DFT results

At the LAK level, Al replacing Hf in the TaC(001)/m-HfO2(001)/TaC(001) MIM stack (monoclinic HfO2 region, 8.7 Å away from the last atomic plane of the electrode at interface 1, bonded to 7×O, 7.5×10¹³ cm⁻²) (remark: one site in one model) shows a defect charge q for the Fermi level at that of the electrode of -1 e, a defect-induced gain in Bader electrons of the electrode of -0.39 and a charge state of the Al atom by Bader charge partitioning of 2.60 e.

According to HSE, an O vacancy in a sandwich of monoclinic HfO2(010) between Mo(110) electrodes (monoclinic HfO2 region, 4.5 Å away from the last atomic plane of the electrode at interface 2, bonded to 3×Hf, 9.4×10¹³ cm⁻²) (remark: one site in one model; another charge is nearly as low) has a defect charge q for the Fermi level at that of the electrode of 2 e, a defect-induced gain in Bader electrons of the electrode of 0.57 and a minimum Hf-Hf distance across the vacant site of 3.62 Å.

At the r²SCAN level, Al on Hf's site in a stack of amorphous HfO2 between Ti3AlC(001) electrodes (within the amorphous HfO2 layer, d = 9.1 Å from the electrode's outermost plane, interface 2, 7 O neighbours, 7.2×10¹³ cm^-2) (remark: one site in one model; the oxide holds a little charge at the Fermi level) shows a defect charge q for the Fermi level at that of the electrode of -1 e.

According to HSE, an O vacancy in a stack of monoclinic HfO2(010) between TiN(001) electrodes with 3.7 more O per nm² (7.0 Å from the electrode's outer plane at interface 1, in the monoclinic HfO2, at a site bonded to 4 Hf, 9.4×10¹³ per cm²) (remark: one site in one model; the charge is unsure) has a defect charge q for the Fermi level at that of the electrode of 2 e.